Computed values

monoclinic Mn₂CsGeI₈ (space group C2/m) / r2SCAN+U+rVV10 / plasma frequency 0.26 eV / rms Fermi velocity 1.10 ×10⁵ m/s / resistivity times mean free path 837 ×10⁻¹⁶ Ω m² / lowest plasma frequency 0.16 eV / highest plasma frequency 0.33 eV / resistivity times mean free path along best axis 592 ×10⁻¹⁶ Ω m²
triclinic Al₂Ga₇Mg₂ (space group P1̄) / DFT (r2SCAN) / plasma frequency 5.51 eV / rms Fermi velocity 7.93 ×10⁵ m/s / resistivity times mean free path 14.0 ×10⁻¹⁶ Ω m² / lowest plasma frequency 4.58 eV / highest plasma frequency 6.53 eV / resistivity times mean free path along best axis 10.8 ×10⁻¹⁶ Ω m²
monoclinic Ni₃Co₈ (space group C2/m) / DFT (r2SCAN) / plasma frequency 6.46 eV / rms Fermi velocity 4.78 ×10⁵ m/s / resistivity times mean free path 7.86 ×10⁻¹⁶ Ω m² / lowest plasma frequency 6.36 eV / highest plasma frequency 6.56 eV / resistivity times mean free path along best axis 6.86 ×10⁻¹⁶ Ω m²
tetragonal Zn₉PdRu₂ (space group P4/mmm) / DFT (r2SCAN) / plasma frequency 4.08 eV / rms Fermi velocity 4.10 ×10⁵ m/s / resistivity times mean free path 13.7 ×10⁻¹⁶ Ω m² / lowest plasma frequency 3.70 eV / highest plasma frequency 4.26 eV / resistivity times mean free path along best axis 12.8 ×10⁻¹⁶ Ω m²